r2SCAN (our DFT code, unrelaxed) gives B_Ge on the film side of the a-Ti0.50(Si,Ge)0.50/Si0.5Ge0.5 contact (wide sample 3, site 3, neighbors: 4 Ti + 3 Si) an E_seg (bulk → site) of -0.95 eV and a change in electron barrier height (ΔΦB,n) of 0.031 eV.
HSE06 + SOC gives P_Ge on the film side of the a-Ti0.62(Si,Ge)0.38/Si0.5Ge0.5 interface (site 1, coordinated by 3 Ti and 2 Si, sample 1) an E_seg (bulk → site) of -1.81 eV and a change in electron barrier height (ΔΦB,n) of -0.119 eV.
HSE06 (our DFT code, free layers: 2, layers: 4) gives oxygen on a monolayer of Tc on Pt on Pd(111) an O chemisorption energy at 1/4 ML of -3.82 eV and a change in work function at a coverage of 1/4 monolayer of -0.14 eV.
HSE06 (VASP, on relaxed structures, force limit: 0.12, test path: True) gives +3.5%-strained Si(110)/SiO2 interface model A with P migrating across site 19 on the Si³⁺–O–Si⁴⁺ path (θ(Si–O–Si) = 143°) an E_mig of 0.21 eV.
the mean of r2SCAN and BEEF-vdW predicts that oxygen chemisorbed on a one-atom-thick palladium overlayer on gold on the (111) face of silver at +0.5 percent strain has an O chemisorption energy at 1/4 ML of -1.24 eV, a differential O adsorption energy from 1/4 to 1/2 ML of -0.96 eV and an E(swapped) − E(unswapped) for the top two layers under oxygen of 0.35 eV/atom.
LDA (SIESTA, on a learned potential's structure, single-ζ) gives a Σ9(114) grain boundary in Mo with S in hole 1 and C in hole 3 and O for its tight atom a resistance-area product of 1.756 fΩ m².
PET-MAD (a learned potential) gives a Σ27(115) grain boundary in Cu with O in hole 1 and C in hole 3 and S for its roomy atom an average segregation energy per defect of -0.36 eV and a grain boundary excess volume of 1.90 angstrom.
hybrid DFT (HSE06) predicts that Si migration along O-Si⁴⁺-O in amorphous SiO2 containing an oxygen vacancy (around site 9, Si-O-Si angles 118° and 126°) has an E_form vs. the atom in crystalline Si of 5.93 eV.